DFT results

A Zn atom (with a share of the trapped electrons; neighbours O at 2.01, 2.02, 2.10 and 2.45 Å; nearest metal Zn at 2.61 Å; 1.61 Å from the defect) at an O vacancy (charge 0; the missing O was bonded to 4 Zn; nearest metals Zn at 1.5 Å, Zn at 1.6 Å, Zn at 1.9 Å, Zn at 2.2 Å and Zn at 3.1 Å) in a-GaZnO (Ga:Zn = 1:2) was studied in DFT (r2SCAN) (remark: a learned potential made the glass), where its ns(defect) − ns(no defect) within the same atom's sphere equals 0.06. Within DFT (r2SCAN), an In atom (with a share of the trapped electrons; neighbours O at 2.10, 2.15 and 2.28 Å; H at 1.95 Å; nearest metal In at 2.89 Å; 1.83 Å from the defect) at an O vacancy with one H 3.3 Å away (charge -1; as H on metal; the missing O was bonded to 3 In and 1 Zn; the metals nearest to the vacant site are In at 1.8 Å, In at 1.9 Å, In at 2.0 Å, In at 3.4 Å and In at 3.5 Å) in amorphous In-Zn oxide (In:Zn = 2:1) (remark: a learned potential made the glass; metals trap two of the electrons, and in HSE06 such forms are almost never as stable as charge +1) is found to have a ns(defect) − ns(no defect) within the same atom's sphere of 0.09. A Zn atom (with a share of the trapped electrons; neighbours O at 1.95, 2.09 and 2.14 Å; H at 2.18 Å; nearest metal Ga at 2.47 Å; 2.08 Å from the defect) at an O vacancy holding one H (charge -1; as H on metal; the missing O was bonded to 2 Ga and 1 Zn; nearest metals Ga at 1.9 Å, Zn at 2.1 Å, Ga at 2.6 Å, Zn at 3.0 Å and Zn at 3.1 Å) in amorphous Ga-Zn oxide (Ga:Zn = 1:1) was studied in DFT (r2SCAN) (remark: a learned potential made the glass; metals trap two of the electrons), where its ns(defect) − ns(no defect) within the same atom's sphere equals 0.06. A Zn atom (with a share of the trapped electrons; neighbours O at 1.94, 1.95 and 2.00 Å; nearest metal In at 2.61 Å; 3.31 Å from the defect) at interstitial H (charge -1; as a hydroxyl; nearest metals In at 2.5 Å, In at 2.6 Å, In at 2.8 Å, In at 2.9 Å and In at 3.3 Å) in a-InZnO (In:Zn = 1:2) was studied in DFT (r2SCAN) (remark: a learned potential made the glass; metals trap two of the electrons, and in HSE06 such forms are almost never as stable as charge +1; includes a lasting rearrangement of the glass), where its ns(defect) − ns(no defect) within the same atom's sphere equals 0.07. Within DFT (r2SCAN), an In atom (with a share of the trapped electrons; neighbours O at 2.17, 2.19, 2.19 and 2.36 Å; nearest metal In at 2.88 Å; 2.01 Å from the defect) at an O vacancy holding one H (charge -1; as H on metal; the missing O was bonded to 3 In; nearest metals In at 1.9 Å, In at 2.0 Å, In at 2.4 Å, In at 3.0 Å and Ga at 3.5 Å) in amorphous In-Ga-Zn-O (In:Ga:Zn = 3:2:1) (remark: a learned potential made the glass; metals trap two of the electrons, and in HSE06 such forms are almost never as stable as charge +1) is found to have a ns(defect) − ns(no defect) within the same atom's sphere of 0.11. A Zn atom (with a share of the trapped electrons; neighbours O at 1.96, 1.99 and 2.07 Å; nearest metal Zn at 2.43 Å; 3.03 Å from the defect) at interstitial H (charge -1; as a hydroxyl; nearest metals Zn at 2.2 Å, Zn at 2.4 Å, Zn at 2.4 Å, Zn at 2.4 Å and Zn at 2.8 Å) in a-GaZnO (Ga:Zn = 1:5) was studied in DFT (r2SCAN) (remark: a learned potential made the glass; it may ionize in a larger cell; metals trap two of the electrons, and in HSE06 such forms are almost never as stable as charge +1; includes a lasting rearrangement of the glass), where its ns(defect) − ns(no defect) within the same atom's sphere equals 0.08. A Ga atom (with a share of the trapped electrons; neighbours O at 1.89, 1.90 and 1.91 Å; nearest metal In at 2.66 Å; 1.63 Å from the defect) at an O vacancy holding one H (charge -1; as H on metal; the missing O was bonded to 1 In, 1 Ga and 2 Zn; nearest metals In at 1.6 Å, Ga at 1.6 Å, Zn at 2.5 Å, Ga at 2.9 Å and Zn at 2.9 Å) in amorphous In-Ga-Zn-O (In:Ga:Zn = 1:1:2) was studied in DFT (r2SCAN) (remark: a learned potential made the glass; metals trap two of the electrons, and in HSE06 such forms are almost never as stable as charge +1), where its ns(defect) − ns(no defect) within the same atom's sphere equals 0.07. Within DFT (r2SCAN), a Zn atom (with a share of the trapped electrons; neighbours O at 1.93 and 1.98 Å; nearest metal Zn at 2.47 Å; 1.63 Å from the defect) at an O vacancy with one H 4.2 Å away (charge -1; as H on metal; the missing O was bonded to 1 Ga and 3 Zn; the metals nearest to the vacant site are Zn at 1.4 Å, Zn at 1.4 Å, Zn at 1.6 Å, Zn at 3.4 Å and Zn at 3.4 Å) in amorphous In-Ga-Zn-O (In:Ga:Zn = 1:3:6) (remark: a learned potential made the glass; metals trap two of the electrons, and in HSE06 such forms are almost never as stable as charge +1) is found to have a ns(defect) − ns(no defect) within the same atom's sphere of 0.10.